Calculated properties

## Pd₇Fe₂ (No. 69), spins antiparallel between neighbouring (100) planes
DFT (PBEsol) results
DOS within ~0.4 eV of EF: 1.030 states/eV per atom
largest local spin magnetic moment μ_spin: 3.206 μ_B
total energy with respect to the ferromagnetically initialised solution: 85.13 meV per Fe atom

## Al₃In₃P₅Sb (No. 156)
DFT-LDA results
DOS within ~0.4 eV of EF: 0.099 states/eV per atom